compound  symmetry  case  functional  remark  result
bare Ru(0001)  -  reaction Ru(dmbd)(CO)3 → C9H9O3Ru* + H* (by C-H scission; Ru(dmbd)(CO)3 = tricarbonyl(2,3-dimethylbutadiene)ruthenium) at a full inhibitor layer of acetylacetone (enol) (bound by Hacac → C5H7O2* + ½ H2; 2.5 per nm²), 1.57 nm² cell, gas at 10 Pa  transition-state theory on rev-vdW-DF2//r2SCAN+rVV10  not checked against measurements; a product has no bond to the surface, and might desorb; an unconfirmed saddle; its electronic state is in doubt; with estimated vibrations  log10(k_rev/s⁻¹) at 250 °C 6.9
a-InGaZnO (In:Ga:Zn = 4:2:3)  -  Ga atom (bonded to 4 O at 1.83 to 1.90 Å) (the lower in coupling of 2 such), defect-free, quenched sample 3  r2SCAN with semicore states  such values missed their lab check; a learned potential made the glass; the sign means little, as η is near 1  ⁷¹Ga quadrupolar coupling constant C_Q 9.6 MHz
breakdown of Al(CH3)2Cl already adsorbed on Al/Co-terminated CoAl(110) into Al(CH3)Cl* and CH3*  -  -  rev-vdW-DF2  this method missed its lab check; it probably has a faster way to split  intrinsic activation energy of the surface step, from the adsorbed reactant 0.22 eV; ETS relative to the gas-phase reactant -1.34 eV
amorphous SiO2 with 4.1 OH per nm²  -  gain peak (mostly the O-H stretch of weakly hydrogen-bonded OH bonded to Si) in the infrared difference spectrum (after less before, reacting groups only, field normal to the surface, 20 cm-1 line width) of the step O-H* + Si2Cl6 → O-Si(SiCl3)Cl2* + HCl (SiCl3 = trichlorosilyl), 1.5 nm² cell  r2SCAN+rVV10  not checked against measurements; one small patch, and a learned potential made the glass; the product may have lower forms  IR intensity gain per cell, expressed as a single line of equal peak height 25 km/mol
heavily doped InGaZnO4 (R3m) in which 3.1×10²¹ lanthanum atoms per cm³ replace 25% of the zinc atoms  -  crystal with Ga and Zn in separate layers, periodic array of neutral dopants, at the undoped r2SCAN lattice, no spin-orbit coupling  r²SCAN  not checked against measurements; the valence band edge is ill-defined  doping-induced shift of the lowest VBM-derived level -1.014 eV; spectral weight w of the lowest-lying state split from the VB edge 9 %; energy of the second-lowest VBM-derived level in the doped crystal relative to the undoped VBM -0.876 eV; spectral weight of the second-lowest sublevel of the split valence band edge 17 %; shift on doping of the third-lowest level into which the valence band edge splits -0.496 eV; spectral weight of the third-lowest level into which the valence band edge splits 38 %
amorphous Ir80Si20  -  melt-quenched  r2SCAN on PBEsol geometries  a learned potential made the glass  approximate iridium share of the summed partial densities of states at the Fermi energy 99 %; approximate silicon share of the summed partial densities of states at the Fermi energy 1 %
the intermediate in the aqueous cleavage of the Sc-O bond of Sc(OH)2(H2O)-OSc(OH)2(H2O) (a cluster model of Sc2O3) by F⁻  -  3 further explicit waters, etchant at 1 mol/L, a path on which the metal first binds the new group; at this point: with the bond whole and a new group other than water on the metal  ωB97M-V/SMD//B3LYP-D4  -  Wiberg index of the scissile Sc–O bond to the leaving group 0.38; charge of the central Sc in Knizia's intrinsic atomic orbital scheme 1.34 e; leaving-oxygen IAO charge -0.88 e; Wiberg bond index of the newly formed Sc–F bond 0.59
Si2N2O on Si(001)  -  Si dangling bond (backed by three Si, a centre of the Pb family) near the interface, 0.8 Å into the Si from interface 1, total charge 0, reaction: Si• + HF → Si-F + H  HSE  one path at one site in one model; the released atom ends up bonded, not free; an end point may not be fully relaxed; the path dips below its start; not checked against measurements  Ea,fwd 0.84 eV; reaction energy, ΔE -0.99 eV
gaseous PO2  -  name: phosphorus dioxide  ωB97X-D3(BJ)  -  energy of zero-point vibrations 0.180 eV
F in place of one Cu atom 2.5 Å below the Cu(110) surface  -  -  rev-vdW-DF2  this method missed its lab check on pure metals  substitution energy of F for Cu (F referenced to gas-phase HF minus ½ H2, Cu to solid Cu) 1.73 eV; energy of segregation from the corresponding site 3.7 Å deep to this site (negative if favorable) -0.11 eV
TaSi2 (tantalum disilicide)  P6_422  (10-10) face, outer planes as cut: Ta2/Si/Si2/Ta at depths of 0.0/0.8/1.4/2.1 Å  RPBE//rev-vdW-DF2  not checked against measurements  specific surface energy (at mid-range chemical potentials) 2.95 J m⁻²
atomic Cl on AlN(0001) with three OH and one H2O per four top Al atoms  -  coverage 1.00 per nm²  r2SCAN+rVV10  the slab has an unscreened polarization field; the surface is metastable, as it has a lower form; a bond of the surface opens  shortest adsorbate–surface Cl–O distance 2.35 Å; shortest O-H···Cl hydrogen bond length, from surface H to acceptor Cl 2.17 Å
HfO2-on-silicon system with (001) substrate orientation  -  O atom (bonded to 4 Hf at 2.07 to 2.42 Å; 4.0 Å from the defect's centre; 2.9 Å into the amorphous HfO2 from the interface) at a Si dangling bond (backed by three Si) with Sb in place of the Si (charge 0; 0.3 Å into the Si from the interface) in a stack  PBEsol ΔSCF on HSE06 geometries  atoms' shifts narrowly missed their lab check; one small model of the interface  O 1s core-level shift with respect to the mean binding energy in the interior of a-HfO2 without the defect -0.08 eV; initial-state term of the O 1s XPS chemical shift, measured from the mean peak position within the amorphous HfO2 layer of the model without the defect 0.13 eV; final-state contribution to the O 1s core-level shift relative to the mean line inside defect-free amorphous HfO2 -0.21 eV
gas-phase dissociation GaMe3(C2H4)⁺ → GaMe2(C2H4) + CH3⁺  -  -  ωB97M-V//ωB97X-D3(BJ)  not checked against measurements  dissociation energy D_0 4.34 eV
rock-salt magnesium monoxide  -  V_Mg–V_Mg center, charge -2, spin 1, about D2h symmetry, nucleus: Mg with 6 O at 2.01 to 2.16 Å, 2.04 Å from the atom with the most spin, mean of 4 alike  PBEsol on HSE06 geometries  the isotropic part lacks core polarization  ²⁵Mg Fermi contact term a_iso 1.23 MHz; axial component b of the ²⁵Mg hyperfine tensor (A∥ = A_iso + 2b) -0.25 MHz
antipolar Pbca HfO2 (100) slab in vacuum (6 cation layers)  -  indexed on a 10.0 × 5.2 × 5.0 Å cell, with 1 × (O replaced by 2 Cl) on each face per 26 Å² cell  r2SCAN+rVV10  not checked against measurements; the k-mesh can miss a band edge  ionisation energy (mean of both faces) 7.67 eV; average electron affinity (EA) of the top and bottom surfaces 4.17 eV; computed band gap (counting any surface states) 3.51 eV